Mo$_2$Nb$_3$Ta$_2$ in C2/m by r2SCAN meta-GGA -> calculated band gap 0.00 eV
CoMg$_3$La in P2$_1$/m by r2SCAN meta-GGA -> calculated band gap 0.00 eV
TlCs$_2$SbO$_4$ in I$\bar{4}$ by HSE06 hybrid DFT -> calculated band gap 3.61 eV
rutile ZnF$_2$ by GW (G0W0 from r2SCAN) -> calculated band gap 7.99 eV [observed: band gap 7.0 eV]
HfU$_3$Cs$_2$O$_{12}$ in R$\bar{3}$m by HSE06 hybrid DFT -> calculated band gap 3.72 eV
SnTaS2 in P63/mmc by HSE06 hybrid DFT -> calculated band gap 0.00 eV [observed: band gap 0 eV (a metal, no gap)]
In$_2$AuNi$_2$ in P4/mbm by r2SCAN meta-GGA -> calculated band gap 0.00 eV
RuAgLi$_2$Cl$_8$ in P2/m by HSE06 hybrid DFT -> calculated band gap 1.17 eV